DFT results

formula & space group & theory & remark & result \\
\hline
Co-Rh-Pt compound CoRh₆Pt₂ & #12 & r²SCAN & - & mean Bader basin volume (Co) 10.1 Å³; mean Bader basin volume (Rh) 13.9 Å³; mean Bader basin volume (Pt) 15.6 Å³ \\
Ag₂OF₂ & #12 & r²SCAN & - & elastic constant (C11) 47.9 GPa; elastic constant (C12) 23.7 GPa; elastic constant (C13) 25.5 GPa; elastic constant (C22) 43.7 GPa; elastic constant (C23) 42.0 GPa; elastic constant (C33) 48.6 GPa \\
Ti-Co-Zn compound Ti₆CoZn₅ & #71 & r²SCAN & - & largest spin moment within a sphere 1.63 μB \\
Sr-Cu-In compound Sr₃Cu₂In₉ & #71 & r²SCAN & - & plasma frequency 4.15 eV; rms Fermi velocity 7.07 ×10⁵ m/s; resistivity times mean free path 21.0 ×10⁻¹⁶ Ω m²; lowest plasma frequency 3.66 eV; highest plasma frequency 4.50 eV; resistivity times mean free path along best axis 18.0 ×10⁻¹⁶ Ω m² \\
CaFe2PN & Cmcm & r²SCAN & - & elastic constant (C44) 87.1 GPa; elastic constant (C55) 100 GPa; elastic constant (C66) 81.3 GPa \\
V-Ru-Ga compound V₃Ru₂Ga₂ & #166 & r²SCAN & - & log moment slope with log volume 8.16; hydrostatic bulk modulus 194 GPa \\
InGaThCl6 & P-31c & r²SCAN+rVV10 & - & electron mass (in the ab plane) 45 m_e; electron mass (along c) 21 m_e \\
Ti5Ge & Cmmm & r²SCAN & - & elastic constant (C11) 160 GPa; elastic constant (C12) 64.9 GPa; elastic constant (C13) 126 GPa; elastic constant (C22) 175 GPa; elastic constant (C23) 82.4 GPa; elastic constant (C33) 156 GPa \\
Zn₂InAs₂ (zinc indium arsenide) & #164 & r²SCAN & - & electrons per atom (filled shells, Zn 3d) 10; band centre from the Fermi level (filled shells, Zn 3d) -7.55 eV; electrons per atom (filled shells, In 5s) 1.4; band centre from the Fermi level (filled shells, In 5s) -4.30 eV; electrons per atom (filled shells, In 5p) 1.4; electrons per atom (filled shells, As 4s) 1.7 \\
CaIrAl4 & Pmma & r²SCAN & metallic, and in good metals electrons carry most of the heat & bulk over shear modulus 1.53; longitudinal sound speed 5.71 km/s; transverse sound speed 3.37 km/s; mean sound speed 3.74 km/s; Debye temperature 420 K; minimum lattice thermal conductivity 0.99 W/(m K) \\
Cs₅AuP₂ (cesium gold phosphide) & #194 & r²SCAN+rVV10 & - & energy above hull 5 meV/atom; cohesive energy 2.34 eV/atom; density 4.87 g/cm³; formation energy with spin-orbit coupling -0.491 eV/atom \\
RbNa₂AgBr₄ (rubidium sodium silver bromide) & #63 & r²SCAN+rVV10 & - & energy above hull 35 meV/atom; cohesive energy 3.00 eV/atom; density 3.93 g/cm³ \\
NaInSn₂Br₈ (sodium indium tin bromide) & #10 & r²SCAN+rVV10 & - & distance to the next valence band 0.30 eV \\
Na5AuSe12 & P21 & HSE06 & - & computed least direct gap 1.64 eV; computed band gap with spin-orbit coupling 1.53 eV; computed least direct gap with spin-orbit coupling 1.62 eV \\
Sc₅N₄ (scandium nitride) & #166 & r²SCAN & - & elastic constant (C11) 352 GPa; elastic constant (C12) 83.9 GPa; elastic constant (C13) 58.6 GPa; elastic constant (C33) 291 GPa; elastic constant (C14) -14.2 GPa \\
La₂InSbO₇ & #74 & HSE06 & - & computed band gap 3.83 eV \\
Sc6RuP2 & P-62m & r²SCAN & - & volume 19.3 Å³/atom \\
Mn-Ir-Ga compound MnIr₄Ga₃ & #47 & r²SCAN & - & mean Bader basin volume (Mn) 9.3 Å³; mean Bader basin volume (Ir) 18.1 Å³; mean Bader basin volume (Ga) 9.7 Å³ \\
Ca-Zr-Ir-Ga compound Ca₂ZrIr₄Ga₃ & #115 & r²SCAN & - & quadrupole coupling size (Zr) 20.8 MHz; highest NQR line (Zr) 6.23 MHz \\
Rh-Cu compound Rh₃Cu₇ & #12 & r²SCAN & - & absorption of a small sphere in water (400 to 700 nm) 15 μm²/μm³; absorption of a small sphere in water (700 to 1350 nm) 3.5 μm²/μm³ \\
Rb₄PaU₃S₁₂ (rubidium protactinium uranium sulfide) & #229 & r²SCAN+rVV10 & - & formation energy -1.68 eV/atom \\
CeFeCl₆ (cerium iron chloride) & #12 & r²SCAN+U+rVV10 & - & energy above hull 75 meV/atom; density 3.28 g/cm³ \\
Ba2Pd3Sn4Bi & P-4m2 & r²SCAN & - & resistivity times mean free path along worst axis 40.7 ×10⁻¹⁶ Ω m² \\
Th₃PuN₆ (thorium plutonium nitride) & #2 & r²SCAN & - & distance to the next valence band of its spin 0.01 eV \\